Crystal & Space group & System & Theory & Remark & Result \\
\hline
Fe2Ni & P-3m1 & - & WC & - & mean density of states in a window of roughly ±0.2 eV centred on E_F 1.028 states/eV per atom; mean Fermi velocity ⟨v_F⟩ 2.860 10⁵ m/s; spin polarization ratio near the Fermi energy -58.85 %; max. atomic spin moment m_s 2.565 Bohr magnetons \\
monoclinic TaNb3Si3Ge & Pm, No. 6 & +2.4% uniaxial strain along [001], other dimensions held & PBEsol & - & mean density of states in a window of roughly ±0.2 eV centred on E_F 0.499 states/eV per atom; E(ε) − E(0) 8.045 meV atom⁻¹; σ (uniaxial, tension positive) 6.380 GPa \\
orthorhombic PtPb4 & Ccce, No. 68 & - & MS2 & - & mean density of states in a window of roughly ±0.2 eV centred on E_F 0.374 states/eV per atom \\
fluorite-type Al2Cu & - & - & PBE+D3 & - & mean density of states in a window of roughly ±0.2 eV centred on E_F 0.273 states/eV per atom; mean Fermi velocity ⟨v_F⟩ 11.83 10⁵ m/s \\
CsCl-type ScAg & - & - & PBE & - & mean density of states in a window of roughly ±0.2 eV centred on E_F 0.871 states/eV per atom; mean Fermi velocity ⟨v_F⟩ 4.290 10⁵ m/s; free-carrier plasma energy averaged over all directions 4.799 eV; mean ρ_0 × λ over crystal directions 10.64 10⁻¹⁶ Ω m² \\
tetragonal WMo3 & P4/mmm, No. 123 & - & LAK & - & mean density of states in a window of roughly ±0.2 eV centred on E_F 0.477 states/eV per atom \\
tetragonal SrSc2PbO6 & P4/mmm, No. 123 & at 9 GPa & r²SCAN & - & mean density of states in a window of roughly ±0.2 eV centred on E_F 0.962 states/eV per atom \\
cubic Ta2MoOs & Fm-3m, No. 225 & - & PBE & - & mean density of states in a window of roughly ±0.2 eV centred on E_F 0.269 states/eV per atom; mean Fermi velocity ⟨v_F⟩ 5.212 10⁵ m/s \\
orthorhombic Re3Fe3Pt2 & Amm2, No. 38 & -3% uniaxial strain along [001] & PBEsol & - & mean density of states in a window of roughly ±0.2 eV centred on E_F 0.777 states/eV per atom; spin polarization ratio near the Fermi energy 42.84 %; max. atomic spin moment m_s 1.812 Bohr magnetons; E(ε) − E(0) 15.69 meV atom⁻¹; σ (uniaxial, tension positive) -12.77 GPa \\
orthorhombic Ag5CuSn2 & Pmm2, No. 25 & +3% uniaxial strain along [100] & PBEsol & - & mean density of states in a window of roughly ±0.2 eV centred on E_F 0.285 states/eV per atom \\
hexagonal TaPbSe2 & P-6m2, No. 187 & +6.75% shear strain between [0001] and [1-100] & LDA & - & mean density of states in a window of roughly ±0.2 eV centred on E_F 0.444 states/eV per atom; mean Fermi velocity ⟨v_F⟩ 4.784 10⁵ m/s \\
CdI2-type platinum(IV) selenide & - & - & optB88-vdW & doubtful & mean density of states in a window of roughly ±0.2 eV centred on E_F 0.188 states/eV per atom; mean Fermi velocity ⟨v_F⟩ 3.456 10⁵ m/s \\